[SevenNet-0 (machine-learned potential)] Ni₈Pt₂Pd [C2/m]: ΔEf = 0.00 eV per atom